{"formula": "a free-standing (101) film of 8 cation layers cut from polar orthorhombic (Pca21) ZrO2", "case": "polar axis c, with 1 × (O replaced by NH) on each face per 37 Å² cell", "xc": "r2SCAN+rVV10", "remark": "not checked against measurements; it may have no barrier to the lower form; only metastable", "polar displacement of the cations relative to the anions in the film's middle (toward the positive face) [Å]": 0.076}